{"formula": "BaLaCuSe3", "sg": "Cmcm", "xc": "HSE06", "formation energy [eV per atom]": -1.86}
{"formula": "SrLa2Se4 (strontium lanthanum selenide)", "sg": "I-42d, No. 122", "xc": "HSE06", "theoretical least direct gap [eV]": 2.67}
{"formula": "LaMg2Si2 (lanthanum magnesium silicide)", "sg": "P4/mmm, No. 123", "xc": "r²SCAN", "net magnetic moment [μB per atom]": 0.00}
{"formula": "Ca2Fe3O8 (calcium iron oxide)", "sg": "C2, No. 5", "xc": "r2SCAN+U", "largest atomic moment [μB]": 3.91, "magnetisation [T]": 0.00, "lead of parallel spins over the best other order [meV per magnetic atom]": -26}
{"formula": "CuSnO3 (copper tin oxide)", "sg": "P-1, No. 2", "xc": "r²SCAN", "formation energy [eV per atom]": -1.31}
{"formula": "B2Cu2S3Se", "sg": "C2, No. 5", "xc": "PBE-1/2", "band gap in PBE-1/2 [eV]": 2.65}
{"formula": "Ca2Lu2S5", "sg": "Cm", "xc": "r2SCAN+rVV10", "formation energy [eV per atom]": -2.38}
{"formula": "Cs2TlScF6 (cesium thallium scandium fluoride)", "sg": "Fm-3m, No. 225", "xc": "r²SCAN", "net magnetic moment [μB per atom]": 0.00}
{"formula": "RbU2Se6", "sg": "Immm", "xc": "r²SCAN", "density [g/cm³]": 6.64, "energy above competing phases [meV/atom]": -27, "cohesive energy [eV/atom]": 4.38, "states at Fermi level [per eV per atom]": 0.11}
{"formula": "MgOs2Si2 (magnesium osmium silicide)", "sg": "I4/mmm, No. 139", "xc": "r²SCAN", "volume [Å³ per atom]": 15.9}
{"formula": "α-Cu3O8V2", "sg": "P-1, No. 2", "xc": "r²SCAN", "net magnetic moment [μB per atom]": 0.00}
{"formula": "O3SbTa", "sg": "I-4, No. 82", "xc": "r2SCAN+D4", "theoretical band gap [eV]": 1.16}
{"formula": "RbNbS2", "sg": "P63/mmc", "xc": "PBE", "net magnetic moment [μB per atom]": 0.00}
{"formula": "Ti-Os-Zn compound Ti6Os2Zn", "sg": "Fmmm, No. 69", "xc": "r2SCAN+rVV10", "net magnetic moment [μB per atom]": 0.00}
{"formula": "AcLa3N2Te3", "sg": "Cm, No. 8", "xc": "r2SCANh", "theoretical band gap [eV]": 1.73}
{"formula": "Pt2HfSn", "sg": "P63/mmc", "xc": "r²SCAN", "formation energy [eV per atom]": -0.88}